DFT results

When an inhibitor layer of hexamethyldisilazane (bound by SiMe3(NHSiMe3) + H* → SiC3H9* + SiC3H11N) on a-Al2O3 with an OH site density of 7.2 sites/nm² (1.11 nm² cell, 0.9 molecules per nm²) is calculated with r2SCAN+rVV10 (remark: one patch of a glass that a learned potential made; the slab has a lower form; this layer may not form), the highest occupied level of the slab (relative to vacuum) is -6.50 eV and the lowest unoccupied level of the slab (relative to vacuum) is -2.17 eV. We ran HSE06 on r2SCAN geometries on an In atom (bonded to 5 O; to 6 O without the defect; 2.46 Å from the defect) at an O vacancy (charge +2; the missing O was bonded to 2 In and 2 Ga; nearest metals In at 2.1 Å, Ga at 2.4 Å, Ga at 2.5 Å, In at 2.5 Å and Ga at 3.6 Å) in amorphous In-Ga oxide (In:Ga = 1:2) (remark: such values missed their lab check, which had only other elements; a learned potential made the glass; the sign means little, as η is near 1) and found that its quadrupole coupling C_Q of ¹¹⁵In is 255 MHz.